Computed values

## FeCo8 in I4/mmm, -2% uniaxial strain along [100]
EAM (force field) results
volume: 11 Å³ per atom

## InAl5P6 in C222, -0.75% biaxial strain in the (001) plane
GGA-PBEsol results
computed Eg^dir: 1.544 eV

## NiAs-type BeTe
rSCAN results
ΔHf: 0.1 eV per atom

## As2WTe3 in P-3m1, No. 164
r2SCAN+rVV10 results
DOS near EF (about ±0.4 eV): 0.486 states/eV per atom

## Mg3ZnGa2P2N8 in P1
r2SCANh results
computed Eg^dir: 3.797 eV

## intermetallic Pd2CuSn4 in C2/m, No. 12
r²SCAN results
ρ_calc: 8.537 g cm⁻³
⟨dNN⟩: 2.688 angstrom
cell length a: 12.93 angstrom
length of lattice vector b: 3.940 angstrom
lattice parameter c: 6.650 angstrom
cell angle beta (conventional cell): 120.4 degrees

## SnPtSSe3 in Cm
HSE06+D3 results
photon energy at which the absorption coefficient reaches 10 μm⁻¹: 2.018 eV
optical reflectance for 589 nm light: 39.63 %
index of refraction n for 589 nm light: 4.230
extinction coefficient κ (λ = 589 nm): 0.820
index of refraction n for 193 nm light: 2.183
extinction coefficient κ (λ = 193 nm): 1.714

## sodium lithium rhodium sulfide (NaLi2Rh3S6) in R-3, No. 148
TASK results
computed band gap Eg: 1.4 eV

## intermetallic LuGa2Al2 in I4/mmm, No. 139
CHGNet 0.3.0 (machine-learned potential) results
volume: 19 Å³ per atom

## Cu4ZnCdSi2S4Se4 in P1, No. 1, ε = +1% along [010], all other strain components zero
r²SCAN results
electron effective mass m*: 0.17 m0

## intermetallic VRuCoAl in P4mm, No. 99, in the VRuCoGa lattice
GGA-PBEsol results
computed band gap Eg: 0.0 eV

## barium tin chloride (BaSnCl4) in P4/mmm, No. 123
r²SCAN results
K0: 37 GPa